crystal; symmetry; method; remark; E_form [eV/atom]
WPt2S2Se4; P3m1, trigonal; rVV10; -; -0.32
strontium cobalt fluoride (SrCoF6); R-3m, rhombohedral; mBEEF; doubtful: it includes the strain energy of another functional's geometry; -2.70
Ru-Rh-Au compound RuRh3Au4; C222, orthorhombic; WC; -; 0.27
W2V4C5Si; P3m1, trigonal; r2SCAN+SOC; -; -0.20
Ca-Au-Ag-In compound CaAuAgIn; F-43m, cubic; DFT-HSE06; -; -0.45
Pb4GeSe3Te2; R3m, rhombohedral; DFT-r2SCAN; -; -0.47
Ge3SnS3Se; R3m; PET-OMAD-S (machine-learned potential); -; -0.31
In3P2As; Cm, monoclinic; rVV10; doubtful: it includes the strain energy of another functional's geometry; -0.19